manganese indium aluminum phosphide (MnIn$_{17}$Al$_{18}$P$_{36}$) (Pm) / GGA-PBEsol / elastic shear modulus 33 GPa / Young's modulus 88 GPa
titanium telluride (Ti$_5$Te) (C2/m) / GGA-PBEsol / elastic shear modulus 54 GPa / Young's modulus 140 GPa
Ba$_5$OS$_4$ (I4) / r²SCAN / elastic shear modulus 25 GPa / Young's modulus 63 GPa
K$_2$Hg$_6$Sn intermetallic (P$\bar{3}$m1) / r2SCAN+rVV10 / elastic shear modulus 8 GPa / Young's modulus 21 GPa
alpha-CdO4S / r2SCAN+rVV10 / elastic shear modulus 31 GPa / Young's modulus 83 GPa
V$_4$Mo$_3$Al intermetallic (Im$\bar{3}$m) / r²SCAN / elastic shear modulus 97 GPa / Young's modulus 254 GPa
hafnium silicide (HfSi$_2$) (Fddd) / r²SCAN / elastic shear modulus 111 GPa / Young's modulus 264 GPa
calcium tungsten boride (CaW$_5$B$_{18}$) (P3m1) / r²SCAN / elastic shear modulus 191 GPa / Young's modulus 440 GPa
LiMgRhGa (F-43m) / r²SCAN / elastic shear modulus 44 GPa / Young's modulus 115 GPa
SrCu3Al5 (Pnma) / r²SCAN / elastic shear modulus 50 GPa / Young's modulus 127 GPa
yttrium silver telluride (Y$_2$AgTe) (Cmcm) / r2SCAN+rVV10 / elastic shear modulus 30 GPa / Young's modulus 79 GPa
CsSb$_2$S$_4$ (P$\bar{1}$) / r2SCAN+rVV10 / elastic shear modulus 13 GPa / Young's modulus 32 GPa
palladium rhodium selenide (PdRh$_2$Se$_4$) (C2/m) / r2SCAN+rVV10 / elastic shear modulus 32 GPa / Young's modulus 85 GPa
Na3Ga3Te2O12 (Ia-3d) / r²SCAN / elastic shear modulus 64 GPa / Young's modulus 161 GPa
Zr3O (R-3c) / r²SCAN / elastic shear modulus 65 GPa / Young's modulus 168 GPa
orthorhombic VPO$_4$ (Cmcm) / r2SCAN+U+rVV10 / elastic shear modulus 70 GPa / Young's modulus 177 GPa